Crystal  Case  Functional  Remark  Result
Ta_3 on single-layer WSe2  most stable isomer not lying flat on the surface  r2SCAN+rVV10  -  shortest Ta-Ta distance in the cluster 2.52 Å; shortest adsorbate–Se(surface) distance 2.45 Å; Σq_Bader over the cluster atoms 1.31 e; sum of the Hirshfeld spin moments of the cluster atoms 1.1 Bohr magnetons; energy to detach the cluster from the support with its shape held frozen (positive if bound) 2.83 eV
supported Ta cluster of 2 atoms on α-SiO2(101) (cristobalite) with 4.9 single SiOH/nm²  lowest in energy among the flat-lying isomers  r2SCAN+rVV10  may include a change of the surface itself  shortest Ta-Ta distance in the cluster 2.29 Å; shortest adsorbate–O(surface) distance 2.00 Å; Σq_Bader over the cluster atoms 1.16 e; sum of the Hirshfeld spin moments of the cluster atoms 0.1 Bohr magnetons; energy to detach the cluster from the support with its shape held frozen (positive if bound) 2.41 eV
Ta_3 on hydroxylated α-Al2O3(0001) (15.3 bridging OH nm⁻²)  lowest in energy among the flat-lying isomers  r2SCAN+rVV10  -  shortest Ta-Ta distance in the cluster 2.40 Å; shortest adsorbate–O(surface) distance 2.20 Å; Σq_Bader over the cluster atoms 0.35 e; sum of the Hirshfeld spin moments of the cluster atoms 2.3 Bohr magnetons; energy to detach the cluster from the support with its shape held frozen (positive if bound) 2.57 eV
4-atom Ta nanocluster on adsorbate-free beta-Mo2N(001)  lowest in energy among the flat-lying isomers  GGA-PBEsol  -  shortest Ta-Ta distance in the cluster 2.69 Å; shortest adsorbate–N(surface) distance 1.98 Å; Σq_Bader over the cluster atoms 1.20 e; sum of the Hirshfeld spin moments of the cluster atoms 0.0 Bohr magnetons; energy to detach the cluster from the support with its shape held frozen (positive if bound) 16.14 eV
a 3-atom Ta cluster on TiN(111), with a full layer of O in the places of the next N  lowest flat-lying form  r2SCAN+rVV10  an idealized termination  shortest Ta-Ta distance in the cluster 2.51 Å; shortest adsorbate–O(surface) distance 1.95 Å; Σq_Bader over the cluster atoms 2.04 e; sum of the Hirshfeld spin moments of the cluster atoms 1.8 Bohr magnetons; energy to detach the cluster from the support with its shape held frozen (positive if bound) 7.41 eV
a 4-atom Ta cluster on Ir(111)  lowest flat-lying form  r2SCAN+rVV10  -  shortest Ta-Ta distance in the cluster 2.65 Å; shortest adsorbate–Ir(surface) distance 2.38 Å; Σq_Bader over the cluster atoms 3.75 e; sum of the Hirshfeld spin moments of the cluster atoms 0.8 Bohr magnetons; energy to detach the cluster from the support with its shape held frozen (positive if bound) 23.23 eV
Ta ad-cluster of 3 atoms on Al(111)  lowest in energy among the flat-lying isomers  r2SCAN+rVV10  -  shortest Ta-Ta distance in the cluster 2.56 Å; shortest adsorbate–Al(surface) distance 2.64 Å; sum of the Hirshfeld spin moments of the cluster atoms 0.0 Bohr magnetons; energy to detach the cluster from the support with its shape held frozen (positive if bound) 9.36 eV
Ta_5 on unpassivated Si(100) p(2×2) (buckled-dimer reconstruction)  lowest in energy among the flat-lying isomers  r2SCAN+rVV10  an atom lies within the surface; the flat form isn't level  shortest Ta-Ta distance in the cluster 2.76 Å; shortest adsorbate–Si(surface) distance 2.48 Å; Σq_Bader over the cluster atoms 2.64 e; sum of the Hirshfeld spin moments of the cluster atoms 0.8 Bohr magnetons; energy to detach the cluster from the support with its shape held frozen (positive if bound) 16.95 eV